Calculated properties

Formula  System  Method  W-F distance (bond that the reaction breaks) [Å]  W-F Mayer bond order (bond that the reaction breaks)  H-N distance (bond that the reaction breaks) [Å]  H-N Mayer bond order (bond that the reaction breaks)  W-N distance (bond that the reaction forms) [Å]  W-N Mayer bond order (bond that the reaction forms)
W(NH2)F5···NH3 precursor complex on the gas-phase protolysis pathway to W(NH2)2F4 + HF  singlet  ωB97X-D3(BJ)  1.92  0.88  1.01  0.96  2.30  0.49